| Compound | Space group | Case | Method | Remark | Result |
|---|---|---|---|---|---|
| Cu2MgSiTe4 | I-42m | - | an independent-particle absorption spectrum (r2SCAN, shifted to HSE06's gap) | - | calculated height of the onset of absorption above the band gap 0.12 eV; birefringence at 589 nm 0.271; refractive index at 589 nm 3.61 |
| Ca3Al2Si3O12 | Ia-3d | - | r2SCAN0 | - | calculated band gap 8.3 eV |
| ZnSiAsP | I212121 | - | r²SCAN | - | electron-phonon coupling λ with 0.1 electrons per atom in r2SCAN 0.69; logarithmic mean energy of the phonons that couple with 0.1 electrons per atom in r2SCAN 15.7 meV; superconducting temperature by anisotropic theory with 0.1 electrons per atom in r2SCAN 5.4 K; superconducting temperature with 0.1 electrons per atom in r2SCAN 5.3 K |
| LaZrIr | Cmcm | - | r²SCAN | - | density 9.57 g/cm³; cohesive energy 6.24 eV/atom; states at Fermi level 0.852 per eV per atom |
| HoPtGa | Pnma | - | r²SCAN | - | phonon-limited resistivity at 300 K along the best direction in r2SCAN 25.95 μΩ cm |
| LaNi4As2(201) slab | P42/mnm | - | r²SCAN | - | work function 3.7 eV |
| Cu2AlS3 | Cc | - | r²SCAN | - | bulk modulus 86 GPa |
| scheelite-type strontium chromate(114) slab | - | ISPIN = 1 | r²SCAN | perhaps lowered by a distortion | surface energy 0.5 J/m² |
| hexagonal TbPdAl | - | - | r²SCAN | - | phonon-limited resistivity at 300 K along the best direction in r2SCAN, with any correction for spin-orbit coupling 22.80 μΩ cm |
| RuBe4 | I4/m | - | r²SCAN | - | net magnetic moment 0.0 μB per atom |
| CdAl4P4Se | Cm | - | r2SCANh | - | net magnetic moment 0.0 μB per atom |
| delafossite cuprous chromite | - | temperature: 300, mass of: Cr, mass: 69.7 | Boltzmann equation in r2SCAN+U, with Cr's mass set to 69.7 | - | mean width of the phonons, as a share of their frequency, at 300 K by the Boltzmann equation in r2SCAN+U, with one element's mass changed 0.99 %; share of the lattice thermal conductivity that is tunnelling between modes at 300 K by the Boltzmann equation in r2SCAN+U, with one element's mass changed 0.22 %; share of the heat-carrying phonons' scattering that is by four-phonon collisions at 300 K by the Boltzmann equation in r2SCAN+U, with one element's mass changed 20.3 %; free path beyond which half of the heat is carried at 300 K by the Boltzmann equation in r2SCAN+U, with one element's mass changed 127.8 nm |
| GeAs4O12 | Pbcn | - | r²SCAN | - | density 4.38 g/cm³; energy above competing phases 49 meV/atom; cohesive energy 4.19 eV/atom |
| Mg4TeSe3 | R3m | - | perturbation theory (r2SCAN) | - | electronic permittivity, as AMSET was given it 4.5 |
| RbInBr4 | Pnna | - | HSE | - | calculated band gap 4.3 eV |
| Cs2SnSb2S6 | P-3 | - | HSE | - | calculated least direct gap 2.14 eV |
| AgBr2 | C2/m | - | phonons alone in PBEsol, at 300 K | - | mean free path of electrons at 300 K 2.7 nm |
| BaNiAl4 | Pmma | - | time-dependent r2SCAN | - | main peak of electron energy loss by TDDFT 13.0 eV |
| SrZnF4 | C2/c | - | HSE | - | net magnetic moment 0.0 μB per atom |
| CaCu5-type LaCu5(30-31) slab | - | - | r²SCAN | - | work function 3.5 eV |
| ordered Mg0.5Hg0.5Te | I-42d | - | r²SCAN | - | electronic permittivity by r2SCAN 7.67 |
| ordered SnTe0.75S0.25 | Pmn21 | - | r2SCAN+rVV10 | - | net magnetic moment 0.0 μB per atom |
| Mg3Ru2O9 | P-1 | - | r²SCAN | - | bulk modulus 94 GPa |
| Ta4AlC2 | Cmcm | - | r²SCAN | - | net magnetic moment 0.0 μB per atom |
| ordered Cd0.8Zn0.2S | Cmc21 | - | r²SCAN | - | shear modulus 20 GPa; Young's modulus 53 GPa |
| YSc2N3 | P-3m1 | - | strained cells' levels (r2SCAN, without spin-orbit coupling) | - | electrons' deformation potential 4.8 eV |
| SrGa2N2 | R-3m | - | r²SCAN | - | shear modulus 87 GPa; Young's modulus 210 GPa |
| YMgIn(21-31) slab | P-62m | - | r²SCAN | - | surface energy 1.2 J/m² |
| Sr2CuZn2P3 | P63/mmc | - | r²SCAN | - | calculated least direct gap 0.53 eV |
| CuHgMn2O6 | C2/m | - | HSEsol | - | largest atomic moment 2.53 μB; magnetisation 0.00 T; lead of parallel spins over the best other order -53 meV per magnetic atom |
| CsPbLaF6 | I4mm | - | PBE0 | - | calculated band gap 6.6 eV |
| DyAuIn2 | I4/mmm | - | r²SCAN | 4f moments left out | net magnetic moment 0.0 μB per atom |